Within r²SCAN, neutral antisite Li on the Ge sublattice (LiGe) in orthorhombic LiB4Ge in Pmmm (24 atoms per supercell) is found to have a density of states N(E) averaged over approximately EF ± 0.4 eV of 0.230 states/eV per atom.

Neutral antisite Sb on the Al sublattice (SbAl) in trigonal InAlNSb in P3m1 (36 atoms per supercell) was studied in PBEsol, where its density of states N(E) averaged over approximately EF ± 0.4 eV equals 0.278 states/eV per atom.

Within LAK, Co replacing Cu (CoCu) in hexagonal AlCu in P-6m2 (site fraction 1/18) is found to have a density of states N(E) averaged over approximately EF ± 0.4 eV of 0.202 states/eV per atom.

Within r²SCAN, monoclinic Pt6CoIrSi8 in Cm is found to have a density of states N(E) averaged over approximately EF ± 0.4 eV of 0.232 states/eV per atom and a mixing energy relative to Pt3IrSi4 and Pt3CoSi4 in the Cm structure of 2.722 meV per atom.

Within RPBE, trigonal NbMoCN in P3m1 is found to have a density of states N(E) averaged over approximately EF ± 0.4 eV of 0.353 states/eV per atom.

Hf4CN3 in Pm-3m was studied in LDA, where its density of states N(E) averaged over approximately EF ± 0.4 eV equals 0.249 states/eV per atom, its Hill shear modulus equals 193.5 GPa, its modulus of elasticity (Hill average) equals 477.8 GPa, its mixing energy relative to HfC and HfN in the Fm-3m structure equals -43.42 meV per atom, its VRH Poisson's ratio equals 0.234 and its polycrystalline longitudinal sound velocity equals 6.299 km/s.

Within PBE, bcc Fe in Im-3m is found to have a density of states N(E) averaged over approximately EF ± 0.4 eV of 0.927 states/eV per atom, a spin polarization ratio near the Fermi energy of 33.92 % and a largest local magnetic moment (spin contribution) of 2.198 μ_B. In the lab, Fe (Im-3m) shows an ordered moment of 2.18 μB (for Fe, spin moment, 3d plus 4s, neutron diffraction).

orthorhombic HfZr3CN3 in Amm2 was studied in r²SCAN, where its density of states N(E) averaged over approximately EF ± 0.4 eV equals 0.274 states/eV per atom and its mixing energy relative to Hf4CN3 and Zr4CN3 in the Cmmm structure equals -5.311 meV per atom.

Within PBEsol, tetragonal IrGa3 in P42/mnm is found to have a density of states N(E) averaged over approximately EF ± 0.4 eV of 0.204 states/eV per atom.

Within PBEsol, Mg2Sc in P63/mmc is found to have a density of states N(E) averaged over approximately EF ± 0.4 eV of 1.053 states/eV per atom.

triclinic GeSi3C in P1 was studied in GFN1-xTB (tight binding), where its density of states N(E) averaged over approximately EF ± 0.4 eV equals 0.081 states/eV per atom.

Within r²SCAN, a neutral Ti-on-Nb antisite in TiNbCN in P4/mmm (32-atom cell) is found to have a density of states N(E) averaged over approximately EF ± 0.4 eV of 0.367 states/eV per atom.

Neutral interstitial Li (Li_i) in α-SnO (32-atom supercell at -0.75% (001) epitaxial strain) was studied in PBE+D3(BJ), where its density of states N(E) averaged over approximately EF ± 0.4 eV equals 0.067 states/eV per atom.

Within PBE, diamond-cubic Ge in Fd-3m is found to have a density of states N(E) averaged over approximately EF ± 0.4 eV of 0.036 states/eV per atom, a Hill shear modulus of 44.43 GPa, a modulus of elasticity (Hill average) of 106.7 GPa, a c11 of 103.8 GPa, a c12 of 37.07 GPa and a c44 of 53.83 GPa. As measured, it has a shear modulus of 52 GPa (300 K), a Young's modulus of 138 GPa, a C11 of 124 GPa (diamond, 298 K, ultrasound), a C12 of 48.3 GPa (single crystal, 298 K, adiabatic) and a C44 of 67 GPa (cubic, single crystal, 298 K, adiabatic).

Within r²SCAN, Ga replacing Si (GaSi) (next to 4 Ge) in rhombohedral SnGe7Si2 in R3m (dopant: Ga, 16.7%) is found to have a density of states N(E) averaged over approximately EF ± 0.4 eV of 0.090 states/eV per atom.

A neutral Sb vacancy (site 2 of 5) in In2Ga4AsSb5 in Pm (24-atom cell) was studied in LDA, where its density of states N(E) averaged over approximately EF ± 0.4 eV equals 0.176 states/eV per atom.

Within PBE, Sc replacing Sr (ScSr) (site 1 of 2) in tetragonal Sr3NbTi2O9 in P4/mmm (site fraction 1/6) (remark: doubtful: the average over energy may be far from the value at the Fermi level itself, and can even change the other way) is found to have a density of states N(E) averaged over approximately EF ± 0.4 eV of 0.286 states/eV per atom.

Within optB88-vdW, rhombohedral YTi3O6 in R3 (remark: doubtful: the run may have ended in a false, metastable or unconverged electronic or spin state) is found to have a density of states N(E) averaged over approximately EF ± 0.4 eV of 0.625 states/eV per atom, a spin polarization ratio near the Fermi energy of 38.46 % and a largest local magnetic moment (spin contribution) of 0.774 μ_B.

Within PBEsol, monoclinic Ta3WGe4Si4 in Cm is found to have a density of states N(E) averaged over approximately EF ± 0.4 eV of 0.252 states/eV per atom and a mixing energy relative to WGeSi and TaGeSi in the Cm structure of -13.69 meV per atom.

Within PBE, cubic Mn6FeCu in Pm-3 (remark: doubtful) is found to have a density of states N(E) averaged over approximately EF ± 0.4 eV of 1.475 states/eV per atom.

A neutral S-site vacancy (v_S) (site 2 of 5) in monoclinic W2V2S5Te3 in Cm (24 atoms per supercell) was studied in PBEsol, where its density of states N(E) averaged over approximately EF ± 0.4 eV equals 0.519 states/eV per atom, its spin polarization ratio near the Fermi energy equals -2.82 %, its M_tot per cell equals 1.461 μ_B and its largest local magnetic moment (spin contribution) equals 0.656 μ_B.

Within optB88-vdW, a neutral W-on-Se antisite (site 4 of 4) in NbWMo2Se8 in P-6m2 (36-atom cell) is found to have a density of states N(E) averaged over approximately EF ± 0.4 eV of 0.358 states/eV per atom.

Neutral antisite S on the W sublattice (SW) in hexagonal NbW2MoS8 in P-6m2 (36 atoms per supercell) was studied in r2SCAN+rVV10, where its density of states N(E) averaged over approximately EF ± 0.4 eV equals 0.276 states/eV per atom.

Within rev-vdW-DF2, Sc replacing Zr (ScZr) in hexagonal ZrOs2 in P63/mmc (site fraction 1/12) is found to have a density of states N(E) averaged over approximately EF ± 0.4 eV of 0.903 states/eV per atom.

Within LDA, a neutral Cu-site vacancy (VCu) (site 1 of 4) in orthorhombic PdCu7 in Pmmm (32 atoms per supercell) is found to have a density of states N(E) averaged over approximately EF ± 0.4 eV of 0.316 states/eV per atom.

Hf substituting for Ti (site 1 of 2) in Ti3W3C5 in Cm (1 in 9) was studied in r²SCAN, where its density of states N(E) averaged over approximately EF ± 0.4 eV equals 0.342 states/eV per atom.

Within PBEsol, Al substituting for Ni in ZrNi4As2 in P42/mnm (12.5% Al) is found to have a density of states N(E) averaged over approximately EF ± 0.4 eV of 0.567 states/eV per atom.

orthorhombic Ta5B6 in Cmmm was studied in r²SCAN, where its density of states N(E) averaged over approximately EF ± 0.4 eV equals 0.238 states/eV per atom.

Within LDA, Sb substituting for Ge (3-fold site) in GeSiCSn in R3m (1 in 8) is found to have a density of states N(E) averaged over approximately EF ± 0.4 eV of 0.174 states/eV per atom.

monoclinic HfZr2Ti3N6 in C2/m was studied in optB88-vdW, where its density of states N(E) averaged over approximately EF ± 0.4 eV equals 0.379 states/eV per atom.

Nb2SSe3 in P-6m2 was studied in optB88-vdW (remark: doubtful), where its density of states N(E) averaged over approximately EF ± 0.4 eV equals 0.724 states/eV per atom.

Within rev-vdW-DF2, a neutral H interstitial in MoTaS4 in P-6m2 (24-atom cell) is found to have a density of states N(E) averaged over approximately EF ± 0.4 eV of 0.247 states/eV per atom.